Calculated properties

Calculations on an extra W atom in amorphous Si4O5N2 (charge +1, mean over cells' lowest sites) with r2SCAN meta-GGA (remark: this method missed its lab check; a learned potential made the glass) yield a nearest-neighbor distance of W of 1.97 Å.